Calculated properties

| crystal | space group | functional | E_form [eV/atom] |
|---|---|---|---|
| LiAlSbN3 | P21 | r²SCAN+rVV10 | -0.6 |
| orthorhombic GaOCl | Pca21, orthorhombic | HSE06+D3 | -1.7 |
| Cs3H(SH)2 | C2 | r2SCAN | -0.7 |
| hexagonal BaLaO(BO3) | P-6m2, hexagonal | r2SCAN | -3.3 |